Computed values

Calculations on a surface Zn atom (bonded to 3 O, and to Cl of the adsorbate; 1.3 Å below the adsorbate-free surface's top heavy atom) beside the adsorbed product of the step O-H* + GaCl3 → O-GaCl2* + HCl on hydroxyl-terminated wurtzite ZnO(0001) with bridging OH at a surface density of 5.6 nm⁻² (adsorbed at an areal density of 0.92/nm²) with PBEsol ΔSCF on r²SCAN+rVV10 geometries (remark: its lab check passed, but had no case like this; the slab has an unscreened polarization field; the slab's own field lowers the top's lines by roughly 0.2 eV against the substrate's; its calibration, in a metal, may not carry over; the product may have lower forms) yield a Zn 2p3/2 BE (vs. E_vac of the adsorbate-free surface, one-point calibration to experiment) of 1024.63 eV.
Calculations on a Zn atom (in C2H5Zn; bonded to C, and to 3 S of the surface) of the adsorbed product of the step S-H* + ZnEt2 → S-ZnEt* + C2H6 on zinc-blende ZnS(110), with one H2S for each top Zn, a third of them split into SH and H (coverage 0.82 per nm²) with PBEsol ΔSCF on r²SCAN+rVV10 geometries (remark: its lab check passed, but had no case like this; the surface is metastable, as it has a lower form; its calibration, in a metal, may not carry over; the product may have lower forms) yield a Zn 2p3/2 BE (vs. E_vac of the adsorbate-free surface, one-point calibration to experiment) of 1025.86 eV.